Computed values

scandium iridium oxide (Sc₃IrO₆) in #148
functional: r²SCAN
bulk modulus: 197 GPa

Y2AlGe3 in Pnma
functional: r²SCAN
bulk modulus: 78 GPa

zinc titanium nitride (ZnTi₄N₃) in #194
functional: r²SCAN
resistivity times mean free path along worst axis: 20.9 ×10⁻¹⁶ Ω m²

RhPdZn₆ intermetallic in #69
functional: r²SCAN
colour CIELAB (L*): 85
colour CIELAB (a*): 1
colour CIELAB (b*): 8
colour CIELAB (C*): 8

Zr2MnOs3 in R-3m
functional: r²SCAN
colour CIELAB (L*): 83
colour CIELAB (a*): -1
colour CIELAB (b*): 3
colour CIELAB (C*): 3

Mg3HfCo8 in P3m1
functional: r²SCAN
sizes of spin moments (with spin-orbit coupling, Hf): 0.37 μB
net spin moment (with spin-orbit coupling): 11.60 μB per formula unit

vanadium gallium arsenide (V₁₂GaAs₃) in #47
functional: r²SCAN
mean Bader basin volume (V): 11.5 Å³
mean Bader basin volume (Ga): 16.6 Å³
mean Bader basin volume (As): 18.5 Å³

LaMg₂Rh intermetallic in #63
functional: r²SCAN
bulk modulus: 52 GPa